Formula & System & Functional & Mean d(C-Cu) of the bonds to the surface [Å] & Mean d(N-Cu) of the bonds to the surface [Å] & Mean q_B of the largest adsorbed fragment of each molecule [e] & Dipole moment change per cell with respect to the uninhibited surface (positive end outward = positive) [e Å] \\
\hline
clean Cu(111) surface & full inhibitor layer of (dimethylamino)dimethyl(octyl)silane (bound by SiMe2(nOct)(NMe2) → SiC12H28N* + ½ H2), 1.48 nm² cell, 1.3 molecules per nm² & r²SCAN+rVV10 & 2.23 & 2.25 & -0.43 & 1.20 \\